Computed values

Si(001)-(2×1) surface terminated with hydrogen except at the reaction site, band of the antisymmetric Si-H stretch of SiH3 bonded to Si (one mode per cell) at the reacting site after the step Si2H6(g) → SiH3* + SiH3* (at neighbouring atoms of two dimers in one row (bare Si and bare Ge)), 2.4 nm² cell by r²SCAN+rVV10 (remark: not checked against measurements; the product may have lower forms) -> IR intensity per cell from the dynamic dipole normal to the surface 16 km/mol
(101) surface of α-cristobalite SiO2 with 4.9 Q³ silanols/nm², band of the Ru-N stretch of NH bonded to N and Ru (one mode per cell) at the reacting site after the step O-Ru(EtCp)* + N2H4 → O-Ru(NHNH2)* + EtCpH (earlier: Ru(EtCp)(dmpd) binds at O-H and loses dmpd as Hdmpd; dmpd = 2,4-dimethylpentadienyl), 1.6 nm² cell by r²SCAN+rVV10 (remark: not checked against measurements; the product may have lower forms; less sure, as it couples to atoms that were held) -> IR intensity per cell from the dynamic dipole normal to the surface 2.0 km/mol
β-Si3N4(0001) functionalized with NH2 at 6.0/nm² and NH at 6.0/nm², band of the antisymmetric N-H stretch of weakly hydrogen-bonded NH2 bonded to Si (one mode per cell) at the reacting site before the step N-H* + B2H6 → N-B2H5* + H2, 1.5 nm² cell by r²SCAN+rVV10 (remark: not checked against measurements) -> IR intensity per cell from the dynamic dipole normal to the surface 3.7 km/mol
hydroxylated (-111)-oriented monoclinic HfO2 surface with 2.3 × 10¹⁴ terminal and 2.3 × 10¹⁴ bridging OH per cm², band of the antisymmetric Hf-O stretch of O bonded to C and two Hf (mixed with the symmetric Hf-O stretch of OH bonded to two Hf; one mode per cell) at the reacting site after the step O-H* + Hf(OMe)4 → O-Hf(OMe)3* + MeOH, 1.3 nm² cell by r²SCAN+rVV10 (remark: not checked against measurements; the product may have lower forms; less sure, as it couples to atoms that were held) -> IR intensity per cell from the dynamic dipole normal to the surface 23 km/mol
a-InGaZnO4 with 6.9 surface OH sites per nm², band of the skeletal bend at C bonded to three C and N (mixed with the rock of CH3 bonded to C; the 2nd highest in wavenumber of 3 such; one mode per cell) at the reacting site before the step O-H* + O-SiH2(NHtBu)* → (O)2SiH2* + tBuNH2 (earlier: SiH2(NHtBu)2 binds at O-H and loses NHtBu as tBuNH2), 1.2 nm² cell by DFT-PBEsol (remark: not checked against measurements; one small patch, and a learned potential made the glass) -> IR intensity per cell from the dynamic dipole normal to the surface 0.0 km/mol
dimerized Ge(100)-(2×1) slab with one Ge–SH and one Ge–H bond per dimer (all Ge–SH on the same side of the row), band of the S-H stretch of weakly hydrogen-bonded SH bonded to Ge (mixed with the S-H stretch of SH bonded to Ge; one mode per cell) at the reacting site before the step S-H* + Hf(NMe2)4 → S-Hf(NMe2)3* + HNMe2, 1.3 nm² cell by DFT-PBEsol (remark: not checked against measurements) -> IR intensity per cell from the dynamic dipole normal to the surface 0.4 km/mol